{"compound": "rock-salt SmBi", "method": "r2SCAN+rVV10", "wavelength (dip in reflectance) [nm]": 610, "reflectance (dip in reflectance) [%]": 40}
{"compound": "monoclinic barium lanthanum chloride (BaLaCl₄)", "space_group": "C2/c, No. 15", "method": "r2SCAN+rVV10", "wavelength (dip in reflectance) [nm]": 460, "reflectance (dip in reflectance) [%]": 12}
{"compound": "orthorhombic nickel aluminum silicide (Ni₂Al₂Si)", "space_group": "Pmmn, No. 59", "method": "DFT (r2SCAN)", "wavelength (dip in reflectance) [nm]": 600, "reflectance (dip in reflectance) [%]": 34}
{"compound": "cubic Sc-Co-Cu-In compound ScCoCuIn", "space_group": "F4̄3m, No. 216", "method": "DFT (r2SCAN)", "wavelength (dip in reflectance) [nm]": 400, "reflectance (dip in reflectance) [%]": 36}